Calculations on MnAlCrO$_{4}$ spinel (No. 74) with HSE06 hybrid DFT yield a magnitude of the largest Mn magnetic moment within atomic spheres of 4.03 Bohr magnetons and a magnitude of the largest Cr magnetic moment within atomic spheres of 2.45 Bohr magnetons.
Calculations on Sr$_{4}$GaNbO$_{8}$ (No. 14) with r2SCAN meta-GGA yield an energy offset between the first and second valence bands of 0.00 eV.
With r2SCAN meta-GGA, we obtain for Ag2SnF6 (P21/c) a mean Bader atomic volume of silver of 20.3 Å3, a mean Bader atomic volume of tin of 9.2 Å3 and a mean Bader atomic volume of fluorine of 15.1 Å3.
Calculations on IrTeSe$_{4}$ (No. 12) with r²SCAN+rVV10 yield an imaginary part of the dielectric constant due to interband transitions at 0.5 eV of 6.4, an imaginary part of the dielectric constant due to interband transitions at 0.75 eV of 12, an imaginary part of the dielectric constant due to interband transitions at 1 eV of 18, an imaginary part of the dielectric constant due to interband transitions at 1.25 eV of 20, an imaginary part of the dielectric constant due to interband transitions at 1.5 eV of 24 and an imaginary part of the dielectric constant due to interband transitions at 2 eV of 24.
Calculations on Ag$_{4}$Sb (No. 87) with r2SCAN meta-GGA yield a ρλ product along the least favorable axis of 17.8 ×10⁻¹⁶ Ω m².
Calculations on Th(HPO3)2 (P-3m1) with r²SCAN+rVV10 shifted to the HSE06 gap yield a long-wavelength limit of the optical refractive index n$_{∞}$ of 1.65, a clamped-ion dielectric permittivity ε(∞) of 2.73, an index of refraction at 589 nm of 1.67, an optical birefringence (λ → ∞) of 0.056, a birefringence at a wavelength of 589 nm of 0.059 and a V$_{d}$ of 59.
Calculations on Mg$_{7}$Si$_{2}$O$_{8}$(OH)$_{6}$ (No. 173) with r²SCAN + spin-orbit coupling yield a SOC-induced valence-band spin splitting of 0.00 meV and a conduction-band spin splitting Δ$_{c}$ of 0.00 meV.
With r2SCAN meta-GGA, we obtain for RhPt2Ge4 (R-3m) an unscreened free-electron (Drude) plasma energy of 5.99 eV, a smallest eigenvalue of the unscreened plasma frequency tensor of 4.56 eV, a lowest plasmon energy ħω_pl of 17.84 eV, a plasmonic quality factor −ε$_{1}$/ε$_{2}$ at 633 nm of 0.29, a solar absorptance α$_{s}$ (opaque) of 38 % and a fraction of daylight transmitted by a 10-nm-thick film of 30 %.
With r2SCAN meta-GGA, we obtain for Ta$_{2}$MoMn (No. 225) a total magnetic moment per atom of 0.16 μB/atom.
With r²SCAN+U, we obtain for Ca$_{3}$AcTi$_{4}$O$_{12}$ (No. 6) a mean Bader atomic volume of calcium of 11.7 Å3, a mean Bader atomic volume of actinium of 19.0 Å3, a mean Bader atomic volume of titanium of 6.9 Å3 and a mean Bader atomic volume of oxygen of 12.7 Å3.
With r2SCAN meta-GGA, we obtain for Rh$_{2}$NbGe (No. 139) an average Rh Bader charge of -0.59 e, an average Nb Bader charge of 1.35 e and an average Ge Bader charge of -0.17 e.
Calculations on SrRh$_{6}$GeAs$_{3}$ (No. 187) with r2SCAN meta-GGA yield a mean imaginary part of the interband dielectric function from 800 to 2500 nm of 29.
Calculations on Ca$_{2}$LaGe$_{4}$ (No. 71) with r2SCAN meta-GGA yield an imaginary part of the dielectric constant due to interband transitions at 3 eV of 17 and an imaginary part of the dielectric constant due to interband transitions at 5 eV of 6.7.
Calculations on MnPd$_{3}$Pt$_{3}$ (No. 148) with r2SCAN meta-GGA yield an absolute value of the nuclear quadrupole coupling constant of palladium of 22.8 MHz and a highest Pd NQR frequency of 6.58 MHz.
Calculations on Er$_{2}$CI$_{2}$ (No. 164) with r²SCAN+rVV10 shifted to the HSE06 gap (remark: 4f levels left out) yield a calculated absorption onset relative to the band gap of 0.56 eV, a direct-transition absorption onset at α = 10 × 10⁴ cm⁻¹ of 1.63 eV, a coefficient of direct absorption for 589 nm light of 17 per μm and an ideal solar cell efficiency for a 0.5 μm thick absorber with direct absorption only of 17.3 %.
With r²SCAN+U shifted to the HSE06 gap, we obtain for BaMn8O16 (P2/c) a long-wavelength limit of the optical refractive index n$_{∞}$ of 2.56, a clamped-ion dielectric permittivity ε(∞) of 6.57, an index of refraction at 589 nm of 2.91, an optical birefringence (λ → ∞) of 0.203, a birefringence at a wavelength of 589 nm of 0.660 and a direct-transition absorption onset at α = 1 × 10⁴ cm⁻¹ of 1.63 eV.